Formula  Space group  Case  Theory  Mean outward shift of the defect site's first shell of neighbours [Å]  Largest shift of a host atom [Å]
IrWO$_{6}$  #123  neutral O vacancy defect (next to 2 Ir), 32-site supercell  GGA-PBE  0.126  0.126
Ga$_{3}$Ge$_{2}$  #166  neutral Ge on the Ga site (next to 9 Ga and 3 Ge), 35-site supercell  GGA-PBE  -0.002  0.042
trigonal Al1 Ga1 In2 N4  P3m1  neutral V_Ga center, simulation box of 32 atoms  GGA-PBE  0.292  0.354
Hg$_{2}$Cd$_{2}$Se$_{3}$Te  #6  neutral Te vacancy defect, 32-site supercell  GGA-PBEsol  -0.105  0.881
metallic lithium  #166  neutral single vacancy, biaxially strained by +2% in the (111) plane, cell of 36 atoms  GGA-PBEsol  -0.040  0.078
Nb$_{3}$Te$_{4}$  #176  neutral Te on the Nb site, 28-site supercell  r²SCAN  0.167  0.379
HgZnSSe  R3m  neutral S vacancy, 28-atom cell  GGA-PBEsol  -0.350  0.659
ordered W$_{0.5}$Mo$_{0.5}$Se$_{2}$  #187  neutral W vacancy defect, 24-site supercell  PBE+D3(BJ)  -0.037  0.053
NaSi$_{2}$  #213  neutral Na on the Si site, 24-site supercell  r²SCAN  0.437  0.667
Al$_{4}$ZnCdO$_{8}$  #216  neutral O vacancy defect (next to 3 Al and 1 Cd), 28-site supercell  GGA-PBE  -0.109  0.623
diplatinum silicide  #157  neutral Si vacancy defect (9-fold site), 27-site supercell  GGA-PBEsol  -0.047  0.249
Sn3STe2  P-3m1  neutral Sn vacancy (next to 3 S and 3 Te), 24-atom cell  r²SCAN  0.157  0.385
Mg$_{2}$Cd$_{4}$S$_{5}$Te  #156  neutral Cd on the Te site, 48-site supercell  GGA-PBE  0.073  0.213
AlIn$_{3}$As$_{3}$Sb  #160  neutral Sb on the As site (site 3 of 3), 32-site supercell  GGA-PBEsol  0.119  0.123
PdPtSi$_{2}$  #26  neutral Si on the Pd site, -2% biaxial epitaxial strain on (001) (ordered-phase indexing), 32-atom simulation cell  GGA-PBE  0.001  0.211
ThCu2Si2  I4/mmm  neutral Cu-on-Si antisite, 25-atom cell  r²SCAN  0.033  0.068